* Pd2Si (P-62m), K migration by the vacancy mechanism, on Pd's site, paired with a vacancy of Pd: RPBE on r²SCAN geometries (remark: not checked against measurements; the host rearranges differently round the pair and the lone vacancy) solute–vacancy binding energy (positive = attractive) 0.53 eV
* RhSi (Pnma), Sb diffusing by the vacancy mechanism, at a Si lattice site with a paired Si vacancy, cell axes ordered b < a < c: PBEsol on r²SCAN geometries (remark: not checked against measurements) solute–vacancy binding energy (positive = attractive) 0.42 eV
* Al<sub>2</sub>Au (Fm-3m), Zr diffusing by the vacancy mechanism, substitutional on the Al site, paired with V_Al: DFT (r2SCAN) (remark: not checked against measurements) solute–vacancy binding energy (positive = attractive) 0.22 eV
* VN (P-6m2), Zn migration by the vacancy mechanism, on V's site, paired with a vacancy of V: RPBE on r²SCAN geometries (remark: not checked against measurements; a structure wasn't relaxed in its final electronic state) solute–vacancy binding energy (positive = attractive) 0.52 eV
* NTa (P-62m), vanadium diffusing by the vacancy mechanism, substitutional on the Ta site, paired with V_Ta: optB86b-vdW on r²SCAN geometries (remark: not checked against measurements; may not be converged with the cell's size) solute–vacancy binding energy (positive = attractive) -0.01 eV
* Mo3Si (Pm-3n), Co migration by the vacancy mechanism, on Mo's site, paired with a vacancy of Mo: RPBE on r²SCAN geometries (remark: not checked against measurements) solute–vacancy binding energy (positive = attractive) 0.23 eV
* HfN (Fm-3m), Ga diffusing by the vacancy mechanism, substitutional on the Hf site, paired with V_Hf: optB86b-vdW on r²SCAN geometries (remark: not checked against measurements) solute–vacancy binding energy (positive = attractive) 0.22 eV
* N<sub>3</sub>Nb<sub>4</sub> (I4/mmm), Zn diffusing by the vacancy mechanism, substitutional on the Nb site, paired with V_Nb: DFT (r2SCAN) (remark: not checked against measurements) solute–vacancy binding energy (positive = attractive) 0.30 eV
* Ti5Si3 (P63/mcm), Rh migration by the vacancy mechanism, on Ti's site, paired with a vacancy of Ti: DFT (r2SCAN) (remark: not checked against measurements) solute–vacancy binding energy (positive = attractive) 0.24 eV
* AlNi (Pm-3m), vanadium diffusing by the vacancy mechanism, substitutional on the Al site, paired with V_Al: DFT (r2SCAN) (remark: not checked against measurements; in the lowest pair an atom of Ni has filled the Al vacancy and left its own site empty) solute–vacancy binding energy (positive = attractive) 0.13 eV
* Al<sub>3</sub>Ru<sub>2</sub> (I4/mmm), Hf diffusing by the vacancy mechanism, substitutional on the Al site, paired with V_Al: DFT (r2SCAN) (remark: not checked against measurements; a lower, disordered structure isn't counted) solute–vacancy binding energy (positive = attractive) 0.00 eV
* RuSi (Pm-3m), Co diffusing by the vacancy mechanism, substitutional on the Si site, paired with V_Si: DFT (r2SCAN) (remark: not checked against measurements; a structure wasn't relaxed in its final electronic state; may not be converged with the cell's size) solute–vacancy binding energy (positive = attractive) -0.24 eV
* MoSi<sub>2</sub> (I4/mmm), vanadium diffusing by the vacancy mechanism, substitutional on the Mo site, paired with V_Mo: DFT (r2SCAN) (remark: not checked against measurements; may not be converged with the cell's size) solute–vacancy binding energy (positive = attractive) 0.00 eV